- low-density non-crystalline InGaZnO₄ (mass density 5.24 g/cm³), In atom (bonded to 6 O; 3.97 Å from the defect) at an O vacancy holding two H (charge 0; as two H on metals; the missing O was bonded to 2 In and 1 Ga; nearest metals Ga at 1.8 Å, In at 2.3 Å, In at 2.4 Å, Ga at 3.2 Å and Ga at 3.4 Å): LAK on r2SCAN geometries (remark: such values missed their lab check, which had only other elements; a learned potential made the glass) quadrupole coupling constant C_Q of ¹¹⁵In 159 MHz